Computed values

Crystal  Space group  System  Method  Result
dyscrasite (Ag3Sb)  No. 25  -  PBEsol+D3(BJ)  average DOS within approximately ±0.4 eV of the Fermi level 0.269 states/eV per atom
ordered AlP0.5As0.5  No. 115  substitutional Ge impurity at the P site (Ge_P), Ge doping level: 12.5%  PBE0  theoretical largest Eg near the Fermi energy 1.420 eV; theoretical energy of the lowest unoccupied state relative to the highest occupied state 0.000 eV; total spin magnetic moment of the cell 0.998 μ_B; maximum spin magnetic moment on a single atom 0.250 μ_B